Computed values

Calculations on a surface W atom (bonded to 10 W, and to Cl of the adsorbate; level with the adsorbate-free surface's top heavy atom; one of 6 alike) beside reacted InCl3 (split into In (on W) and 3 × Cl (on W)) on clean W(110) surface (surface coverage 0.88 nm⁻²) with r²SCAN ΔSCF on r²SCAN+rVV10 geometries (remark: its lab check passed, but had no case like this; other products may be lower) yield a BE(W 4f7/2) relative to the Fermi edge with single-line experimental calibration of 31.21 eV, a XPS chemical shift of W 4f7/2 from the substrate component of -0.19 eV, an initial-state part of BE(W 4f7/2) − BE(substrate W 4f7/2) of 0.01 eV and a core-hole screening contribution to the W 4f7/2 BE shift relative to the substrate signal of -0.20 eV.